Crystal, Symmetry, Theory, Result
Pb2ZnO2Cl2, C2/m, HSE06+BSE, n at 589 nm including e–h interaction 2.426
BaSrSnBiO6, F-43m, rSCAN, electronic DOS in a window of about ±0.2 eV centered on the Fermi energy 0.109 states/eV per atom